First-principles data

formula, symmetry, theory, mean altermagnetic splitting in HSE06 [eV]
Ba2Ni2O5, I41/amd, a test of r2SCAN's magnetic order (no splitting calculated), 0.000
LiFeF4, I41md, a study of an altermagnet's splitting in HSE06 (with r2SCAN+U's k-mesh correction), 0.068